DFT results

Formula  Symmetry  Theory  Volume [Å³/atom]
BaAuZnGe2  I4mm  LDA  21
Rb$_3$WS$_4$ (rubidium tungsten sulfide)  I$\bar{4}$3m  r²SCAN+SOC  32